{"compound": "Be2H6Ru", "space_group": "Fm-3m", "method": "r2SCAN", "E_f [eV atom⁻¹]": 0.14}
{"compound": "Ca2RuZn3", "space_group": "R-3m", "method": "TPSS", "atomic volume [Å³/atom]": 18.5}
{"compound": "CdBe4S2Se3", "space_group": "Imm2", "system": "-1.5% uniaxial strain along [010]", "method": "r2SCAN", "remark": "without LO-TO splitting", "highest Γ-point phonon frequency [cm-1]": 607}
{"compound": "ordered Cd0.4Hg0.6S0.6Se0.4", "space_group": "Imm2", "system": "+1.2% biaxial strain parallel to (001)", "method": "HSE06", "calculated Eg (direct) [eV]": 0.718, "strain energy [meV per atom]": 1.139, "average in-plane stress (tensile positive) [GPa]": 0.558}